- tetragonal Sc2VAsO8 (I-4, No. 82), +1% uniaxial strain along [001]: DFT (LDA) electron effective mass 3.03 m0
- cubic Cr3Pd (Pm-3n, No. 223): DFT (LDA) ΔE_f 0.19 eV per atom